Simulation summary

crystal  space group  theory  energy of mixing from Sn2PtS4Se2 and Ti2PtS4Se2 in the Cm structure [meV/atom]
TiSnPtS₄Se₂  Cm, monoclinic  RPA@r2SCAN  12.83